Simulation summary

We ran DFT (PBEsol) on a neutral Tl antisite on the Sm site in rhombohedral TlSmS2 (R-3m) (28-atom supercell) and found that its average displacement of first-nearest-neighbor atoms away from the defect site is -0.010 angstrom and its largest host-atom relaxation distance is 0.061 angstrom. We ran DFT (r2SCAN) on a neutral Cu vacancy in tetragonal Cu2LaO4 (I41/a) (28-atom supercell) and found that its average displacement of first-nearest-neighbor atoms away from the defect site is 0.286 angstrom and its largest host-atom relaxation distance is 0.369 angstrom. We ran DFT (r2SCAN) on a neutral Ga vacancy (site 3 of 3) in monoclinic AlGaAs2 (Pm) (48-atom supercell) and found that its average displacement of first-nearest-neighbor atoms away from the defect site is -0.133 angstrom and its largest host-atom relaxation distance is 0.164 angstrom. We ran DFT (PBEsol) on a neutral Al vacancy (site 1 of 6) in CoNiAl6 (R3m) (32-atom cell) and found that its average displacement of first-nearest-neighbor atoms away from the defect site is -0.030 angstrom and its largest host-atom relaxation distance is 0.085 angstrom. When a neutral Mo vacancy (site 2 of 4) in triclinic Mo4STe7 (P1) (24-atom supercell) is calculated with r2SCAN+rVV10, the average displacement of first-nearest-neighbor atoms away from the defect site is -0.016 angstrom and the largest host-atom relaxation distance is 0.445 angstrom. When a neutral Pt vacancy (site 2 of 4) in orthorhombic Pt2GeSi (Pmc21) (32-atom supercell) is calculated with DFT (r2SCAN), the average displacement of first-nearest-neighbor atoms away from the defect site is -0.109 angstrom and the largest host-atom relaxation distance is 0.210 angstrom. We ran DFT (r2SCAN) on a neutral Ga antisite on the Al site in orthorhombic Al2GaCuIr2Ti3 (Amm2) (27-atom supercell) and found that its average displacement of first-nearest-neighbor atoms away from the defect site is -0.002 angstrom and its largest host-atom relaxation distance is 0.030 angstrom. We ran rVV10 on a neutral Pu vacancy in orthorhombic plutonium triiodide (Cmcm) (24-atom supercell) and found that its average displacement of first-nearest-neighbor atoms away from the defect site is 0.036 angstrom and its largest host-atom relaxation distance is 0.191 angstrom. We ran DFT (r2SCAN) on a neutral Ta-on-Al antisite in TaCu2Al (P4mm) (32-atom cell) and found that its average displacement of first-nearest-neighbor atoms away from the defect site is 0.022 angstrom and its largest host-atom relaxation distance is 0.071 angstrom. When a neutral O vacancy (site 5 of 8) in trigonal Zn7CdO8 (P3m1) (64-atom supercell) is calculated with DFT (r2SCAN), the average displacement of first-nearest-neighbor atoms away from the defect site is -0.172 angstrom and the largest host-atom relaxation distance is 0.323 angstrom. We ran DFT (r2SCAN) on a neutral N vacancy in rhombohedral ZrLaN2 (R-3m) (28-atom supercell) and found that its average displacement of first-nearest-neighbor atoms away from the defect site is 0.129 angstrom and its largest host-atom relaxation distance is 0.130 angstrom. We ran DFT (r2SCAN) on a neutral Sc antisite on the Pt site in rhombohedral AgPdPt2Sc4 (R-3m) (32-atom supercell) and found that its average displacement of first-nearest-neighbor atoms away from the defect site is 0.139 angstrom and its largest host-atom relaxation distance is 0.195 angstrom. We ran DFT (r2SCAN) on a neutral Ga vacancy in CuInGa4O8 (F-43m) (28-atom cell) and found that its average displacement of first-nearest-neighbor atoms away from the defect site is 0.218 angstrom and its largest host-atom relaxation distance is 0.334 angstrom. When a neutral Sb vacancy (site 2 of 2) in monoclinic In5AsSb4 (Cm) (30-atom supercell) is calculated with DFT (r2SCAN), the average displacement of first-nearest-neighbor atoms away from the defect site is -0.310 angstrom and the largest host-atom relaxation distance is 0.970 angstrom. When a neutral Zr vacancy (12-fold site) in orthorhombic Ni4Zr3Si4 (Immm) (33-atom supercell) is calculated with DFT (r2SCAN), the average displacement of first-nearest-neighbor atoms away from the defect site is -0.043 angstrom and the largest host-atom relaxation distance is 0.150 angstrom. When a neutral In antisite on the Te site (site 2 of 3) in monoclinic InBa2Te4 (P21/m) (28-atom supercell) is calculated with DFT (r2SCAN), the average displacement of first-nearest-neighbor atoms away from the defect site is -0.712 angstrom and the largest host-atom relaxation distance is 0.789 angstrom. We ran DFT (r2SCAN) on a neutral Ag antisite on the Bi site in tetragonal BiAgPd6 (P4/mmm) (32-atom supercell) and found that its average displacement of first-nearest-neighbor atoms away from the defect site is -0.025 angstrom and its largest host-atom relaxation distance is 0.033 angstrom. We ran DFT (r2SCAN) on a neutral Au antisite on the Pt site (next to 8 Pd and 4 Pt) in monoclinic AuPd4Pt3 (C2/m) (32-atom supercell) and found that its average displacement of first-nearest-neighbor atoms away from the defect site is 0.021 angstrom and its largest host-atom relaxation distance is 0.047 angstrom. When a neutral Cd vacancy in rhombohedral RhCdF6 (R-3) (32-atom supercell) is calculated with DFT (r2SCAN), the average displacement of first-nearest-neighbor atoms away from the defect site is 0.042 angstrom and the largest host-atom relaxation distance is 0.094 angstrom. When a neutral Te vacancy in monoclinic Pt2VSe4Te2 (C2/m) (27-atom supercell) is calculated with r2SCAN+D3(BJ), the average displacement of first-nearest-neighbor atoms away from the defect site is 0.170 angstrom and the largest host-atom relaxation distance is 0.335 angstrom. We ran DFT (r2SCAN) on a neutral Os vacancy in cubic OsNbSb (F-43m) (24-atom supercell) and found that its average displacement of first-nearest-neighbor atoms away from the defect site is -0.080 angstrom and its largest host-atom relaxation distance is 0.089 angstrom. We ran DFT (r2SCAN) on a neutral Au vacancy in tetragonal AlAu2Mn (P4/mmm) (32-atom supercell) (remark: not the ground state) and found that its average displacement of first-nearest-neighbor atoms away from the defect site is -0.056 angstrom and its largest host-atom relaxation distance is 0.149 angstrom. We ran DFT (r2SCAN) on a neutral Rh-on-S antisite (next to 1 Ir and 3 Rh) in IrRh5S8 (I-4m2) (28-atom cell) and found that its average displacement of first-nearest-neighbor atoms away from the defect site is 0.107 angstrom and its largest host-atom relaxation distance is 0.189 angstrom. When a neutral Hg-on-Zn antisite (site 1 of 5) in HgZn5Se6 (P1) (24-atom cell) is calculated with DFT (r2SCAN), the average displacement of first-nearest-neighbor atoms away from the defect site is 0.158 angstrom and the largest host-atom relaxation distance is 0.204 angstrom. We ran DFT (r2SCAN) on a neutral Pd vacancy (site 2 of 2) in hexagonal Pd6FeHf (P63/mmc) (32-atom supercell) and found that its average displacement of first-nearest-neighbor atoms away from the defect site is -0.029 angstrom and its largest host-atom relaxation distance is 0.090 angstrom. We ran r2SCAN+rVV10 on a neutral Re antisite on the Se site (next to 3 Mo) in orthorhombic ReMo3S4Se4 (Imm2) (24-atom supercell) and found that its average displacement of first-nearest-neighbor atoms away from the defect site is -0.140 angstrom and its largest host-atom relaxation distance is 0.322 angstrom. When a neutral Pd vacancy (site 3 of 5) in HfPd14Al (P4/mmm) (32-atom cell) is calculated with DFT (r2SCAN), the average displacement of first-nearest-neighbor atoms away from the defect site is -0.027 angstrom and the largest host-atom relaxation distance is 0.033 angstrom. When a neutral Si vacancy (4-fold site) in tetragonal Ni4La2GeSi3 (P-4m2) (30-atom supercell) is calculated with DFT (r2SCAN), the average displacement of first-nearest-neighbor atoms away from the defect site is 0.122 angstrom and the largest host-atom relaxation distance is 0.128 angstrom. When a neutral Pt vacancy (site 3 of 3) in Sc2Pt8As (P4/mmm) (33-atom cell) is calculated with DFT (r2SCAN), the average displacement of first-nearest-neighbor atoms away from the defect site is -0.033 angstrom and the largest host-atom relaxation distance is 0.067 angstrom. When a neutral Co-on-La antisite in LaCoNi (P-6m2) (24-atom cell) is calculated with DFT (PBEsol), the average displacement of first-nearest-neighbor atoms away from the defect site is -0.080 angstrom and the largest host-atom relaxation distance is 0.227 angstrom. We ran DFT (r2SCAN) on a neutral Pd-on-As antisite in Pd7BiAs2 (Fmmm) (30-atom cell) and found that its average displacement of first-nearest-neighbor atoms away from the defect site is 0.112 angstrom and its largest host-atom relaxation distance is 0.122 angstrom. We ran DFT (r2SCAN) on a neutral Ge vacancy (10-fold site) in orthorhombic Ta10Ge5Si (F222) (32-atom supercell) and found that its average displacement of first-nearest-neighbor atoms away from the defect site is -0.044 angstrom and its largest host-atom relaxation distance is 0.074 angstrom.